a-Al2O3/a-InGaZnO4 interface with a nearby oxygen vacancy, at a depth of 2.4 Å in amorphous InGaZnO4 from interface 1, with 2 Ga and 1 Zn nearest neighbors by TASK (remark: one site in one model; the glass itself may hold the carrier; a nearby site is lower; a lower state of another sort isn't counted; not converged with the cell's size; a lower structure may be missing; the same calculation in HSE06 missed its lab check) -> ε(+2/0) − E_VBM, a-InGaZnO4 1.87 eV
an O vacancy with 2 N in place of 2 O beside it near the interface of amorphous SiO2 on amorphous InGaZnO4 (model 2), 0.4 Å into the amorphous SiO2 from interface 1 by TASK (remark: one site in one model; a nearby site is lower; a lower state of another sort isn't counted; includes a wider rearrangement of the stack; the same calculation in HSE06 missed its lab check) -> ε(+1/0) − E_VBM, a-InGaZnO4 0.21 eV
interstitial O near the interface of amorphous HfO2 on amorphous InGaZnO4, 0.5 Å into the amorphous HfO2 from interface 1, bonded to 1 O + 1 Zn at charge +2, bonded to 1 Hf + 1 In + 1 Zn at charge -2 by TASK (remark: one site in one model; a metastable level in HSE06; the glass itself may hold the carrier; includes a wider rearrangement of the stack; the defect moves or rebonds away from this site; not converged with the cell's size; its depth differs with its charge; the same calculation in HSE06 missed its lab check) -> ε(-1/-2) − E_VBM, a-InGaZnO4 0.94 eV